First-principles data

## InGa7As8 (F-43m)
DFT-r2SCAN results
binding energy Eb of the Frohlich hole polaron: 5 meV
Fröhlich polaron binding energy Ep (electron): 2 meV